Computed values

1. Si(100)-(2×1) with the dangling bond of every dimer atom saturated by one H, surface Si atom (bonded to 3 Si, and to Si of the adsorbate; 1.1 Å below the adsorbate-free surface's top heavy atom) beside reacted SiCl2 (inserted into a surface Si-Si bond), surface concentration Γ = 0.85 nm⁻²: HSE06 ΔSCF on r2SCAN+rVV10 geometries (remark: its lab check passed, but had no case like this; other products may be lower) BE(Si 2p3/2) relative to E_vac of the surface prior to adsorption (single-line experimental calibration) 103.93 eV, ΔBE(Si 2p3/2) vs. the substrate peak 0.02 eV